Calculated properties

Formula	System	Functional	Remark	Height above the adsorbate-free surface's top heavy atom [Å]
hydroxylated monoclinic HfO2(001), with 7.6 bridging OH per nm²	C atom (bonded to 3 F and C; C-F 1.33 to 1.37 Å, C-C 1.53 Å) of intact adsorbed hexafluoroacetylacetone (enol), coverage 0.95 per nm²	r²SCAN+rVV10	at best metastable, as a reacted form is lower	2.6